formula  space group  theory  result
orthorhombic La3Bi7  Cmmm, No. 65  r²SCAN+rVV10  Bader volume averaged over La sites 24.5 Å³; Bader volume averaged over Bi sites 34.4 Å³
hexagonal LaPdAs  P-6m2, No. 187  r2SCAN meta-GGA  Bader volume averaged over La sites 21.6 Å³; Bader volume averaged over Pd sites 22.1 Å³; Bader volume averaged over As sites 23.9 Å³
cubic holmium antimonide (HoSb)  Fm-3m, No. 225  r²SCAN+rVV10  Bader volume averaged over Ho sites 17.6 Å³; Bader volume averaged over Sb sites 40.0 Å³
tetragonal V2Pd9Te  P4/mmm, No. 123  r2SCAN meta-GGA  Bader volume averaged over V sites 10.2 Å³; Bader volume averaged over Pd sites 16.0 Å³; Bader volume averaged over Te sites 19.5 Å³
monoclinic Ti2NiPtGe2  Pm, No. 6  r2SCAN meta-GGA  Bader volume averaged over Ti sites 10.3 Å³; Bader volume averaged over Ni sites 15.6 Å³; Bader volume averaged over Pt sites 23.7 Å³; Bader volume averaged over Ge sites 18.6 Å³
triclinic C22H19NOSe  P1, No. 1  r²SCAN+rVV10  Bader volume averaged over C sites 10.8 Å³; Bader volume averaged over H sites 6.6 Å³; Bader volume averaged over O sites 15.8 Å³; Bader volume averaged over N sites 10.9 Å³; Bader volume averaged over Se sites 36.8 Å³
orthorhombic SrMgIr  Pnma, No. 62  r2SCAN meta-GGA  Bader volume averaged over Sr sites 19.0 Å³; Bader volume averaged over Mg sites 7.5 Å³; Bader volume averaged over Ir sites 42.1 Å³
tetragonal Pd2PtCu5  I4/mmm, No. 139  r2SCAN meta-GGA  Bader volume averaged over Pd sites 15.3 Å³; Bader volume averaged over Pt sites 17.6 Å³; Bader volume averaged over Cu sites 11.0 Å³
orthorhombic Ca4Mn2O7  Cmce, No. 64  r²SCAN+U  Bader volume averaged over Ca sites 11.8 Å³; Bader volume averaged over Mn sites 8.7 Å³; Bader volume averaged over O sites 13.9 Å³
trigonal ScCu8Ga3  P3m1, No. 156  r2SCAN meta-GGA  Bader volume averaged over Sc sites 10.6 Å³; Bader volume averaged over Cu sites 12.9 Å³; Bader volume averaged over Ga sites 15.6 Å³
monoclinic copper tungstate (CuWO4)  P2_1/c, No. 14  r²SCAN+U  Bader volume averaged over Cu sites 9.4 Å³; Bader volume averaged over W sites 8.6 Å³; Bader volume averaged over O sites 12.0 Å³
tetragonal VRhIrGa  I-4m2, No. 119  r2SCAN meta-GGA  Bader volume averaged over V sites 9.1 Å³; Bader volume averaged over Rh sites 15.9 Å³; Bader volume averaged over Ir sites 18.8 Å³; Bader volume averaged over Ga sites 11.0 Å³
hexagonal MnAu3Zn5  P6_3/mcm, No. 193  r2SCAN meta-GGA  Bader volume averaged over Mn sites 12.4 Å³; Bader volume averaged over Au sites 21.6 Å³; Bader volume averaged over Zn sites 12.4 Å³
rhombohedral K3SbSe3S  R3c, No. 161  r²SCAN+rVV10  Bader volume averaged over K sites 21.9 Å³; Bader volume averaged over Sb sites 21.1 Å³; Bader volume averaged over Se sites 40.6 Å³; Bader volume averaged over S sites 36.9 Å³
tetragonal CaPt2GaGe  P4/nmm, No. 129  r2SCAN meta-GGA  Bader volume averaged over Ca sites 13.6 Å³; Bader volume averaged over Pt sites 24.7 Å³; Bader volume averaged over Ga sites 14.8 Å³; Bader volume averaged over Ge sites 15.7 Å³
Cs2Cu2P6O18·8H2O  P-1  r²SCAN+U  Bader volume averaged over Cs sites 37.6 Å³; Bader volume averaged over Cu sites 9.5 Å³; Bader volume averaged over H sites 1.7 Å³; Bader volume averaged over P sites 2.9 Å³; Bader volume averaged over O sites 17.0 Å³